DFT results

At the PBE+D3(BJ) level, In on the Ge site (site 1 of 2) in CdGeAs2 (cadmium germanium arsenide) [Amm2, orthorhombic] (25% In substitution) (remark: doubtful: the average over energy may be far from the value at the Fermi level itself, and can even change the other way) shows a mean density of states in a window of roughly ±0.4 eV centred on EF of 0.251 states/eV per atom.
At the PBE level, Sn on the Cr site (site 1 of 3) in rhombohedral chromium(III) selenide (25% Sn substitution) shows a mean density of states in a window of roughly ±0.4 eV centred on EF of 0.290 states/eV per atom, a spin polarisation of the electronic states near the Fermi level of 42.36 %, a total magnetization of the cell of 8.695 μ_B and a largest single-site spin moment (m_max) of 2.994 μ_B.
At the vdW-DF level, a neutral Ru vacancy in RuCuAl4 [P4/mmm] (24-atom cell) shows a mean density of states in a window of roughly ±0.4 eV centred on EF of 0.409 states/eV per atom.
At the LAK level, S on the Br site in BrNNaTi [R3m, rhombohedral] (25% S substitution) shows a mean density of states in a window of roughly ±0.4 eV centred on EF of 0.232 states/eV per atom, a spin polarisation of the electronic states near the Fermi level of 72.71 %, a total magnetization of the cell of 3 μ_B and a largest single-site spin moment (m_max) of 0.693 μ_B.
According to PBEsol, substitutional Zn in fcc copper (site fraction 1/27) (remark: doubtful: the k-mesh, or the interpolation on it, may be too coarse) has a mean density of states in a window of roughly ±0.4 eV centred on EF of 0.323 states/eV per atom.
According to r2SCAN, Au on the Ni site in Co3NiSi4 [R3, rhombohedral] (site fraction 1/4) has a mean density of states in a window of roughly ±0.4 eV centred on EF of 0.354 states/eV per atom.
At the PBEsol level, Al4CoNiRu2 [R-3m, rhombohedral] shows a mean density of states in a window of roughly ±0.4 eV centred on EF of 0.275 states/eV per atom.
According to PBE, Ta2AsP [Imm2] has a mean density of states in a window of roughly ±0.4 eV centred on EF of 0.192 states/eV per atom.
At the r2SCAN level, Li on the Au site in Al7Au3Lu [R-3c, rhombohedral] (site fraction 1/12) shows a mean density of states in a window of roughly ±0.4 eV centred on EF of 0.183 states/eV per atom.
At the PBE level, HfN6Ti5 [C2/m, monoclinic] shows a mean density of states in a window of roughly ±0.4 eV centred on EF of 0.391 states/eV per atom.
At the PBEsol level, CuBi [P63/mmc] (remark: doubtful: the average over energy may be far from the value at the Fermi level itself, and can even change the other way) shows a mean density of states in a window of roughly ±0.4 eV centred on EF of 0.412 states/eV per atom.
At the PBEsol level, Hg on the In site in β-Sn-type indium antimonide (12.5% Hg doping, -1% biaxial strain in the (001) plane) shows a mean density of states in a window of roughly ±0.4 eV centred on EF of 0.391 states/eV per atom.